Calculated properties

Cl$_{3}$Pb$_{2}$Pr$_{4}$ (#164) / linear response in r²SCAN / electron-phonon coupling λ 0.52